First-principles data

Crystal, System, Functional, Remark, ¹⁷O Fermi contact term [MHz], "Axial component of the ¹⁷O hyperfine tensor, (A∥ − A_iso)/2 [MHz]"
periclase (magnesium oxide), "Hg_Mg center, charge +2, spin 1, about Oh symmetry, nucleus: O with 5 Mg at 2.13 to 2.16 Å and 1 Hg at 2.15 Å, 2.15 Å from the atom with the most spin, mean of 6 alike", r2SCAN on HSE06 geometries, in a test radical the isotropic part was over 25% off the all-electron value, -24.9, -19.5